First-principles data

At the HSE06-D3(BJ) on r²SCAN+rVV10 geometries level, a single CO molecule on pristine unsupported hexagonal BL SiO2 (in its well within the opening) shows a calculated HOMO–LUMO gap at the Γ point in a periodic sheet of 84 atoms of 6.76 eV.
According to r²SCAN+rVV10, one Ar atom on free-standing monolayer h-BN with a six-atom hole (one ring) whose 6 rim atoms each carry one H (transition-state structure for through-plane transport) has a calculated HOMO–LUMO gap at the Γ point in a periodic sheet of 72 atoms of 4.96 eV.
At the r²SCAN+rVV10 level, one H2 molecule on free-standing pristine monolayer InSe (in its physisorption well) shows a calculated HOMO–LUMO gap at the Γ point in a periodic sheet of 64 atoms of 2.14 eV.
According to HSE06-D3(BJ) on r²SCAN+rVV10 geometries, the system of one Ar atom and an unsupported 1H-WS2 monolayer with one vacant S site in its upper face (in its physisorption well on the upper side) has a calculated HOMO–LUMO gap at the Γ point in a periodic sheet of 80 atoms of 1.93 eV.
At the HSE06-D3(BJ) on r²SCAN+rVV10 geometries level, free-standing monolayer 1H-MoS2 with two S vacancies, one in each face and as close as they can be (in a periodic sheet of 79 atoms) shows a calculated gap between the filled and empty levels at Γ of 1.69 eV.
According to HSE06-D3(BJ) on r²SCAN+rVV10 geometries, one CO molecule on freestanding O-doped porous monolayer h-BN (one N and the three adjacent atoms removed, O substituting for the 6 rim atoms) (at the vdW adsorption minimum) has a calculated HOMO–LUMO gap at the Γ point in a periodic sheet of 68 atoms of 5.87 eV.
According to HSE06-D3(BJ) on r²SCAN+rVV10 geometries, an individual B atom on a suspended single-layer h-BN membrane with an isolated nitrogen monovacancy (the relaxed defect's two sides differ, and one is called the upper, where it lands from below) has a calculated HOMO–LUMO gap at the Γ point in a periodic sheet of 71 atoms of 2.84 eV.
According to r²SCAN+rVV10, one He atom on free-standing pristine monolayer 1T-HfS2 (transition-state structure for through-plane transport) (remark: bonds of the sheet break open) has a calculated HOMO–LUMO gap at the Γ point in a periodic sheet of 48 atoms of 1.72 eV.
According to HSE06-D3(BJ) on r²SCAN+rVV10 geometries, one Xe atom on free-standing monolayer h-BN with a ten-atom hole (two fused rings) whose 8 rim atoms each carry one H (saddle-point configuration for permeation, upper denotes one of the optimized defect's two different faces) has a calculated HOMO–LUMO gap at the Γ point in a periodic sheet of 94 atoms of 5.58 eV.
At the HSE06-D3(BJ) on r²SCAN+rVV10 geometries level, one P atom on free-standing monolayer h-BN with a single N vacancy (the relaxed defect's two sides differ, and one is called the upper, at the transition state for passing through) shows a calculated HOMO–LUMO gap at the Γ point in a periodic sheet of 71 atoms of 4.69 eV.